Computed values

Within DFT-r2SCAN, CaInAl (P-6m2, hexagonal) is found to have a perceptual lightness L* of 83, a redness (a*) of 0.00, a yellowness (b*) of 10 and a CIELAB chroma of 10.
Mg2CoNpO6 (R3, rhombohedral) was studied in r2SCAN+U, where its ab-plane hole mass equals 33 mₑ and its hole effective mass along [001] equals 31 mₑ.
Ti2Ir2BiSb (Pm, monoclinic) was studied in r2SCAN + SOC, where its spin splitting of the valence band equals 0.00 meV and its conduction-band spin splitting equals 0.00 meV.
LiCuCdF6 (P-31c, trigonal) was studied in DFT-r2SCAN, where its energy above the ground-state hull equals 0.0 meV atom⁻¹, its cohesive energy equals 3.62 eV atom⁻¹ and its density equals 4.70 g/cm^3.